Calculated properties

Task: estimate the DFT (PBEsol) result for randomly placed interstitial O atoms in Mo3Al in Pm-3n (6.2 per 100 lattice sites).
Answer: g(EF), electronic density of states per atom at the Fermi level 0.50 states/(eV atom)

Q: What does r2SCAN+rVV10 + transition-state theory with a kT/h prefactor give for V_O near the interface of orthorhombic Hf0.5Zr0.5O2 with its (100) face on amorphous Al2O3 (0.0 Å into the amorphous Al2O3 from interface 1, total charge 0, reaction: among the atoms of the O vacancy + H2, a step that breaks Al-H and Al-H and forms Zr-H and Hf-H) (remark: one path at one site in one model; a more direct path may be much lower; a higher saddle may be missing; more than one step, with one saddle converged; the products have a lower arrangement; not checked against measurements)?
A: The log10 kr (s⁻¹, ZPE-corrected, T = 125 °C) is 1.8 and the log10 kr (s⁻¹, ZPE-corrected, T = 400 °C) is 6.5.

Q: What does rev-vdW-DF2 give for Sn on Ga's site in free-standing monolayer GaSe?
A: The charge state with the lowest formation energy at midgap EF is 1 e.

Task: estimate the HSE06 hybrid DFT result for Al on Hf's site next to a vacancy of O in monoclinic HfO2 in P21/c (charge 0, spin 1/2, on the O site with 3 Hf at a mean 2.08 Å, about C1 symmetry, nucleus: O with 3 Hf at 2.05 to 2.13 Å, 4.51 Å from the atom with the most spin).
Answer: Np↑ − Np↓ in the atom's PAW sphere 0.017 electrons

Task: estimate the optB88-vdW//rev-vdW-DF2 result for CH3(ads) → CH2(ads) + H(ads) on Al-terminated θ-phase CuAl2(001) (remark: the same calculation in rev-vdW-DF2 missed its lab check).
Answer: activation energy from the adsorbed reactant 1.52 eV

Q: What does RPBE ΔSCF on r2SCAN+rVV10 geometries give for a surface Ni atom (bonded to 6 Al and 4 Ni, and to C and S of the adsorbate; 0.1 Å below the adsorbate-free surface's top heavy atom) beside intact adsorbed COS on bare NiAl(110) (coverage 1.08 per nm²) (remark: its lab check passed, but had no case like this; at best metastable, as a reacted form is lower)?
A: The Fermi-referenced Ni 2p3/2 XPS binding energy calibrated to a single measured peak is 852.59 eV and the Ni 2p3/2 relative binding energy (substrate line set to zero) is -0.29 eV.

Q: What does ωB97M-V/SMD//B3LYP-D4 with 12 explicit outer waters give for the aqueous equilibrium [Fe(H2O)6]³⁺ + CHO2⁻ ⇌ [Fe(CHO2)(H2O)5]²⁺ + H2O (ligand, in any protonation state: formate) (remark: this method missed its lab check; the method's mean absolute error on like measurements is 1.8 log units)?
A: The log stability constant (log₁₀ K) at 25 °C is 5.2 and the ΔrG° at 25 °C is -30.0 kJ/mol.

Task: estimate the LAK on r2SCAN geometries result for a Ga atom (bonded to 4 O; 2.38 Å from the defect) at interstitial H (charge +1; as a hydroxyl; nearest metals Ga at 2.4 Å, Ga at 2.5 Å, Zn at 2.7 Å, Ga at 3.0 Å and Ga at 3.1 Å) in amorphous InGaZnO4 (remark: such values missed their lab check; a learned potential made the glass; the sign means little, as η is near 1).
Answer: ⁷¹Ga quadrupole coupling constant (C_Q) 16.7 MHz

Task: estimate the r2SCAN meta-GGA result for an O atom (bonded to 2 In and 1 Ga at 1.81 to 2.20 Å) in amorphous multicomponent oxide with In, Ga and Zn cations in a mole ratio of 2:2:1 (melt-quench model no. 8, without defects) (remark: such values missed their lab check; a learned potential made the glass).
Answer: ¹⁷O quadrupole coupling constant (C_Q) 6.40 MHz and quadrupole asymmetry parameter η 0.60

Task: estimate the ωB97M(2)//PBE0-D3(BJ) result for the gas-phase reaction InH2(SMe) → InH + MeSH (remark: not checked against measurements).
Answer: single-step enthalpy barrier at 298 K 194.3 kJ/mol

Q: What does r2SCAN meta-GGA give for an In atom (bonded to 5 O; 3.62 Å from the defect) at interstitial H (charge -1; as H on metal; nearest metals In at 1.7 Å, In at 2.0 Å, Ga at 2.6 Å, Ga at 2.7 Å and Ga at 3.5 Å) in amorphous multicomponent oxide with In, Ga and Zn cations in a mole ratio of 3:2:1 (remark: not checked against measurements; a learned potential made the glass; usually not the lowest form at this charge; without the cell's charged background, about 0.2 eV higher per unit of positive charge; with the core hole its sign may differ)?
A: The initial-state chemical shift of the In 1s binding energy from its mean in the defect-free film is 0.31 eV and the In 1s binding energy shift without final-state effects, relative to the same atom in the absence of the defect is -0.19 eV.

Q: What does HSE06 (partly with r2SCAN force constants) + T-matrix and Boltzmann transport give for an interstitial boron atom (B_i) in beta-Si3N4 in P63/m (q = +1, defect density 1×10²⁰ cm⁻³, without phonon-carrier scattering, orientational average) (remark: the same calculation in r2SCAN missed its lab check on dopants that give free carriers; the defect's scattering is probably a little low; this method makes the pure crystal's conductivity far too high)?
A: The Δ(1/κ) at 300 K is 4.3 m K/kW.